DFT results

compound, case, theory, remark, "solution energy per Dy from bixbyite-type (C-type) Dy2O3, precipitating monoclinic HfO2 [eV per Dy]", change in the vacuum level difference across the slab relative to the undoped slab (surface closer to the dopants minus surface farther away) [eV]
"substrate-free HfO2 film 6 cation layers thick, cut parallel to the (-111) plane of the monoclinic P21/c crystal", "bare, defects per 44 Å²: 2 Dy on Hf and 1 V_O, dopant position: cation layer 2 (surface = 1)", r2SCAN on r2SCAN+rVV10 geometries, not checked against measurements; includes a move of the O vacancy to the surface, 0.317, -0.40